Computed values

r²SCAN+rVV10//rev-vdW-DF2 predicts that a layer of adsorbed COD on the Ru(0001) slab (1.59 nm² cell, cod: 1,5-cyclooctadiene) (remark: not checked against measurements; a forced packing, past saturation) has a mean adsorption energy per adsorbate (negative if bound) (3.8 per nm²) of -1.52 eV and a mean adsorption energy per adsorbate (negative if bound) (4.4 per nm²) of -0.67 eV.
optB88-vdW//rev-vdW-DF2 predicts that C$_6$H$_6$/Mo(111) (supercell area of 1.2 nm²) (remark: not checked against measurements) has a mean adsorption energy per adsorbate (negative if bound) (0.8 per nm²) of -1.79 eV, a mean adsorption energy per adsorbate (negative if bound) (1.7 per nm²) of -1.75 eV, a mean adsorption energy per adsorbate (negative if bound) (2.5 per nm²) of -1.63 eV and a mean adsorption energy per adsorbate (negative if bound) (3.3 per nm²) of -1.30 eV.